DFT (r2SCAN) run on Al segregant at the Σ11 (113)[11̄0] STGB in fcc Au, segregation site: most open Au, boundary area per solute atom = 0.71 nm² (remark: this method missed its lab check) finished: ΔE_seg (bulk Au substitutional reference, negative = exothermic segregation) = 0.11 eV